First-principles data

- CO<sub>2</sub> on Cu(111): r2SCAN+rVV10//rev-vdW-DF2 (remark: the same calculation in rev-vdW-DF2 missed its lab check) E<sub>ads</sub> (negative if bound) -0.21 eV, E<sub>form</sub> (ref. H<sub>2</sub>O(g), CH<sub>4</sub>(g), H<sub>2</sub>(g)) 2.11 eV
- SiH2(NHtBu)2 adsorbed on bare InP(110), adsorbed without dissociation, 0.68/nm²: ωB97M-V//r2SCAN+rVV10 (remark: the same calculation in r2SCAN+rVV10 missed its lab check) adsorption energy E<sub>ads</sub> (negative = exothermic) -1.48 eV
- C<sub>6</sub>H<sub>6</sub> on Mo(111): r2SCAN+rVV10//rev-vdW-DF2 (remark: the same calculation in rev-vdW-DF2 missed its lab check) E<sub>ads</sub> (negative if bound) -2.27 eV, ΔE<sub>form</sub> (ref. CH<sub>4</sub>(g) and H<sub>2</sub>(g)) 5.00 eV
- OH adsorbed on bare Ni(111), coverage 1.20 per nm², intact: RPBE (remark: the same calculation in r2SCAN+rVV10 missed its lab check) adsorption energy E<sub>ads</sub> (negative = exothermic) -2.86 eV
- EtSH adsorbed on bare α-quartz SiO2(0001), closed by siloxane bridges, adsorbed without dissociation, 0.70/nm²: HSE06-D3//r2SCAN+rVV10 (remark: not checked against measurements) adsorption energy E<sub>ads</sub> (negative = exothermic) -0.37 eV
- InMe3 adsorbed on hydroxylated bixbyite Y2O3(111), with 3.1 bridging OH per nm², adsorbed without dissociation, 0.52/nm²: rev-vdW-DF2//r2SCAN+rVV10 (remark: not checked against measurements) adsorption energy E<sub>ads</sub> (negative = exothermic) -1.57 eV
- N<sub>2</sub>H<sub>4</sub>/a-InGaZnO<sub>4</sub> with 6.9 surface OH groups per nm², adsorbed without dissociation, 0.86/nm²: ωB97M-V//r2SCAN+rVV10 (remark: not checked against measurements; one small patch, and a learned potential made the glass; the surface is metastable, as it has a lower form) adsorption energy E<sub>ads</sub> (negative = exothermic) -1.32 eV
- Co(CO)<sub>3</sub>(NO)/CoSi<sub>2</sub>(111) (Si-terminated, Si precoverage 16.1 nm⁻²), in-plane cell area 1.12 nm²: rev-vdW-DF2 (remark: this method missed its lab check on clean surfaces) E<sub>ads</sub> (negative if bound) -0.78 eV